{"compound": "Ge5Si4C", "space_group": "R3m", "method": "DFT (PBEsol)", "elastic Debye temperature [K]": 436.7}
{"compound": "SrPdAg", "space_group": "Imma", "method": "r2SCAN meta-GGA", "elastic Debye temperature [K]": 223.1}
{"compound": "V5W3", "space_group": "Cmmm", "method": "DFT (PBEsol)", "elastic Debye temperature [K]": 348.9}
{"compound": "SrAg2In5", "space_group": "Immm", "method": "DFT (PBEsol)", "elastic Debye temperature [K]": 194.3}
{"compound": "TaNb2Se3", "space_group": "R32", "method": "r2SCAN meta-GGA", "elastic Debye temperature [K]": 380.9}
{"compound": "AlTa2W5", "space_group": "Pm", "method": "DFT (PBEsol)", "elastic Debye temperature [K]": 326.1}
{"compound": "CaPdAl2Si", "space_group": "Fmm2", "method": "r2SCAN meta-GGA", "elastic Debye temperature [K]": 453.7}
{"compound": "CsMgTlTe2", "space_group": "C2/m", "method": "DFT (PBEsol)", "elastic Debye temperature [K]": 113.1, "hole mass (harmonic mean over directions) [m_e]": 3.699}
{"compound": "CsLi2Sb", "space_group": "Pmmn", "method": "DFT (PBEsol)", "elastic Debye temperature [K]": 178.2}
{"compound": "LiPoO2Br", "space_group": "P21/m", "method": "DFT (PBEsol)", "elastic Debye temperature [K]": 224.6}
{"compound": "Pb2ZnSnSe2Te2", "space_group": "P-1", "method": "MACE-MPA-0 (machine-learned potential)", "elastic Debye temperature [K]": 157.5}
{"compound": "Pt7Cu4", "space_group": "P-1", "method": "DFT (PBEsol)", "elastic Debye temperature [K]": 285.5}
{"compound": "ordered Ba0.25Sr0.75O2", "space_group": "Pmm2", "method": "SevenNet-0 (machine-learned potential)", "elastic Debye temperature [K]": 263.6}
{"compound": "SrPt2In2", "space_group": "C2/m", "method": "DFT (PBEsol)", "elastic Debye temperature [K]": 183.2}
{"compound": "Ti2SnO6", "space_group": "P-31m", "method": "DFT (PBEsol)", "elastic Debye temperature [K]": 686.7}
{"compound": "Au12In3Sb", "space_group": "Fmm2", "method": "PET-OMat-S (machine-learned potential)", "elastic Debye temperature [K]": 116.2}
{"compound": "CuAgIn4As2Te4", "space_group": "C222", "method": "r2SCAN meta-GGA", "elastic Debye temperature [K]": 198.7}
{"compound": "FeCo3Ni2", "space_group": "P-1", "method": "EAM (force field)", "elastic Debye temperature [K]": 404.0}
{"compound": "K2SrCdBi2", "space_group": "P-4m2", "method": "PET-OMAD-S (machine-learned potential)", "elastic Debye temperature [K]": 137.6}
{"compound": "Co2CuAg4Al", "space_group": "P4mm", "method": "EAM (force field)", "elastic Debye temperature [K]": 302.1}
{"compound": "Ta3IrRu3Al", "space_group": "I4mm", "method": "PET-OMat-S (machine-learned potential)", "elastic Debye temperature [K]": 305.2}
{"compound": "Ga3AlP3As", "space_group": "Pm", "method": "r2SCAN meta-GGA", "elastic Debye temperature [K]": 436.6}
{"compound": "LaTlSSe", "space_group": "R3m", "method": "DFT (PBEsol)", "elastic Debye temperature [K]": 195.2}
{"compound": "KRb3CdP2", "space_group": "R3m", "method": "r2SCAN meta-GGA", "elastic Debye temperature [K]": 157.8}
{"compound": "CsKTl2Se4", "space_group": "I422", "method": "HSE06 hybrid DFT", "elastic Debye temperature [K]": 134.3}
{"compound": "ZnPb3S4", "space_group": "Pm-3m", "method": "DFT (PBEsol)", "elastic Debye temperature [K]": 249.3}
{"compound": "Pd3AsSe", "space_group": "C2/m", "method": "DFT (PBEsol)", "elastic Debye temperature [K]": 206.6}
{"compound": "K2Rb3AuO2Te", "space_group": "Pmm2", "method": "r2SCAN meta-GGA", "elastic Debye temperature [K]": 172.1}
{"compound": "Sc3SeS2", "space_group": "Immm", "method": "DFT (PBEsol)", "elastic Debye temperature [K]": 450.4}
{"compound": "Sn3Si6C", "space_group": "Imm2", "method": "PET-MAD-S 1.6 (machine-learned potential)", "elastic Debye temperature [K]": 382.2}
{"compound": "BaMnWO6", "space_group": "P312", "method": "DFT (PBEsol)", "elastic Debye temperature [K]": 355.7}
{"compound": "BaIrO5", "space_group": "P-1", "method": "DFT (PBEsol)", "elastic Debye temperature [K]": 272.9}